DFT results

Within hybrid DFT (HSE06), Si incorporated on the Ga sublattice (7-fold site) in Ga₈Ni₃Ca₃ [P1̄] (1 in 16) is found to have a density of states within about 0.4 eV of the Fermi energy of 0.268 states/eV per atom.

A (11-20) film of PdAgSn2 (about 10 Å thick, with Sb for the outermost Sn) was studied in optB88-vdW, where its electron work function equals 4.75 eV.

Within DFT-PBEsol, a neutral Ir-on-Sb antisite in Y5Ir2Sb [Fmmm] (32-atom cell) is found to have a density of states within about 0.4 eV of the Fermi energy of 0.855 states/eV per atom.

Within PBEsol+DMFT, Sn incorporated on the Fe sublattice in epsilon-FeSi (6.25% Sn) is found to have a maximum dynamically screened moment of a d shell in the paramagnetic state of 0.357 Bohr magnetons and a largest equal-time local magnetic moment of any d shell of 1.638 Bohr magnetons.

The (112̄0) surface of Zn₂Hg₂SeTe₃ [P3m1] (6.6 Å film) was studied in hybrid DFT (HSE06) (remark: doubtful: it includes the strain energy of another functional's geometry), where its surface energy σ equals 0.17 J/m2.

A neutral Si vacancy in Hg2SiTe4 [I-42m] (35-atom cell, from the pure elements) was studied in PET-OMAD-S (machine-learned potential), where its defect formation energy equals 2.29 eV.

Within MS-PBEl, a neutral Rh-on-Al antisite in RhPtAl2 [Cmmm] (32-atom cell, from the pure elements) (remark: doubtful: it includes the strain energy of another functional's geometry) is found to have a defect formation energy of 1.62 eV.

Within PET-OMat-S+D3(BJ) (machine-learned potential), a neutral N vacancy (next to 1 Ge and 3 Si) in SnGe₂Si₃N₈ [Imm2] (28-atom cell, from the pure elements) is found to have a defect formation energy of 3.66 eV.